Q: What does transition-state theory on r²SCAN+rVV10 (no better than guessing on published processes) give for the initial uptake of bis(cyclopentadienyl)ruthenium after the inhibitor trimethoxy(propyl)silane (100 Pa; a layer with a one-molecule gap in each cell wherever it stays) on uncovered Ru(0001) compared with a SiOCH surrogate, methylated amorphous SiO₂ carrying 2.8 Si-bound CH₃ and 1.4 OH per nm² (precursor at 10 Pa) (remark: this method missed its lab check on sticking probabilities; first steps on ideal surfaces, not a film's selectivity; one patch of a glass that a learned potential made; the slab may have a lower form; this approach missed its lab check on selectivity; uptake on Ru(0001) is rough; uptake on SiOCH may be too low)?
A: The lg of the substrate-to-substrate uptake rate ratio, Ru(0001) divided by SiOCH, T = 150 °C is 23.7, the lg of the substrate-to-substrate uptake rate ratio, Ru(0001) divided by SiOCH, T = 250 °C is 18.7 and the lg of the substrate-to-substrate uptake rate ratio, Ru(0001) divided by SiOCH, T = 350 °C is 15.0.